First-principles data

- SnPtS2TeSe (space group C2/m), +2.4% uniaxial strain along [010], other dimensions held: r2SCAN+D3(BJ) calculated band gap 0.6 eV
- LuInO3 (lutetium indium oxide) (space group P21/m): DD-RSH-CAM+SOC calculated band gap 5.2 eV
- NaN3 (space group R-3m): HSEsol calculated band gap 5.4 eV
- Sr5Se4Te (space group I4/m): LDA calculated band gap 2.0 eV
- GaAl2PAs2 (space group I-4m2): LDA calculated band gap 1.3 eV
- CaTiNbIr2 intermetallic (space group I-4m2): revTPSS calculated band gap 0.0 eV
- CdZnSeTe (space group R3m), (10-10) biaxial strain, ε = -0.8%: PBEsol+D3 calculated band gap 0.6 eV
- Ba2TiSnO6 (barium titanium tin oxide) (space group C2/m), constrained to the Ba2PbSnO6 lattice: PBEsol calculated band gap 2.0 eV
- ZrTa2Rh9 (space group P-3m1), -2% uniaxial strain along [11-20]: LDA calculated band gap 0.0 eV
- AuSn2In (space group I4/mmm), on the lattice of AuAg2In: r2SCAN calculated band gap 0.0 eV
- VNi2Al2Ga intermetallic (space group I4/mmm): PBEsol calculated band gap 0.0 eV
- BaMn2Bi2 intermetallic (space group I4/mmm): PBEsol+SOC (remark: doubtful: the gap is so narrow that the bands may be crossed or inverted) calculated band gap 0.0 eV